1. ThAgCsS3 [Cmcm]: r2SCAN+rVV10 Debye velocity v_D 2.15 km/s, maximum sound velocity over all directions 4.48 km/s, speed of the slowest acoustic mode in its slowest direction 1.67 km/s, acoustic impedance Z (polycrystal) 19.0 MRayl, Cahill–Watson–Pohl κ_L,min at T = 300 K 0.43 W m-1 K-1
2. V13Re2 [P-1]: r2SCAN energy width of the hyperbolic regime 0.00 eV, chroma √(a*² + b*²) 3, L* colour parameter 79.2, CIELAB a* -1, b* (yellowness/blueness) 3, smallest principal plasma frequency ħω_p 4.59 eV
3. CdMg3Se4 [P-43m]: Boltzmann equation in r2SCAN relative coherence contribution to the lattice thermal conductivity at 300 K (BTE, r2SCAN) 1.36 %, κ_ph anisotropy ratio (max/min, 300 K, r2SCAN-BTE) 1.00, lowest directional κ_L at 300 K (r2SCAN, phonon BTE) 9.35 W m-1 K-1, ⟨Γ/ω⟩ (phonon BTE, r2SCAN, 300 K) 0.80 %, Tr(κ_L)/3 (r2SCAN, T = 300 K) 9.35 W m-1 K-1
4. Au2CuLa2 [Immm]: r2SCAN shear modulus of elasticity 15 GPa, E-modulus 43 GPa
5. CdBeGe2As4 [I-4]: HSE06 minimum vertical separation between the two lowest conduction bands near the CBM (HSE06, up to 5 eV) 0.66 eV
6. Ti2SbP [P6_3/mmc]: r2SCAN second-highest principal plasma energy divided by the highest 1, α_sol (flat surface) 48 %, visible light transmittance of a film 10 nm thick 31 %, −ε_1/ε_2 at 633 nm 0.00, 633 nm reflectivity 46 %, reflectivity difference ΔR between polarisations at λ = 633 nm 10 points
7. LiCo8O16 [P-1]: r2SCAN+U+rVV10 (remark: without scattering by spins) r2SCAN+U phonon thermal conductivity in the a direction at 300 K from Boltzmann transport theory 34.73 W m-1 K-1, b-axis κ_L at 300 K from the phonon BTE with r2SCAN+U 31.00 W m-1 K-1, κ_L along c at 300 K (r2SCAN+U, phonon BTE) 64.47 W m-1 K-1, directionally averaged isotopically pure lattice thermal conductivity κ_lat at 300 K from the Boltzmann transport equation with r²SCAN+U 45.60 W m-1 K-1, phonon thermal conductivity κ_ph in the direction where it is highest, from the Boltzmann equation with r2SCAN+U at 300 K 72.17 W m-1 K-1
8. LaY3Se6 [P21/m]: phonons at Γ and the response to a field (r2SCAN+rVV10) total (electronic + ionic) dielectric constant passed to AMSET 15.8, polar phonon effective energy ħω_eff 28 meV
9. PdK2P2 [Cmcm]: HSE06 total magnetic moment per atom 0.00 μB per atom
10. Co5Mg2B4 [Fmmm], (130) slab: r2SCAN γ_surf 2.18 J/m²
11. Y3Sc2Ge3 [P63/mcm]: r2SCAN (remark: the magnetic order is undecided) site magnetic moment (max.) 0.15 μ_B, μ_0M 0.04 T, unsigned degree of spin polarisation at E_F 19 %, energy advantage of parallel spin alignment over the best alternative arrangement 3 meV per magnetic atom
12. Ti4SnN3 [P63/mmc], (10-10) surface: r2SCAN vacuum work function 3.18 eV
13. PtYF7 [P2_1]: r2SCAN0 theoretical E_g 5.91 eV
14. Nb2Se9 [P-1], temperature: 300, mass of: Nb, mass: 180.9: Boltzmann equation in r2SCAN+rVV10, with Nb's mass set to 180.9 κ_l,avg (300 K, BTE, r2SCAN, mass of one element modified) 1.42 W m-1 K-1, lattice thermal conductivity along the most conductive direction at 300 K (BTE, r2SCAN, atomic mass of one element changed) 3.07 W m-1 K-1, r2SCAN BTE phonon thermal conductivity κ_ph in the direction of poorest heat conduction at 300 K, with one element assigned a different mass 0.49 W m-1 K-1, lattice thermal conductivity anisotropy κ_max/κ_min at 300 K with one element's mass changed (BTE, r2SCAN) 6.29, κ_lat (avg., isotopically pure, 300 K, r2SCAN-BTE, mass of one element modified) 1.42 W m-1 K-1, mean relative phonon linewidth at 300 K (BTE, r2SCAN, one element's mass changed) 2.76 %
15. Sn2MnO6 [P4_2/mnm]: HSE06 total magnetic moment per atom 0.33 μB per atom
16. Ga2Fe6C [P4/mmm]: r2SCAN site magnetic moment (max.) 2.75 μ_B, μ_0M 0.61 T, unsigned degree of spin polarisation at E_F 8 %, energy advantage of parallel spin alignment over the best alternative arrangement -26 meV per magnetic atom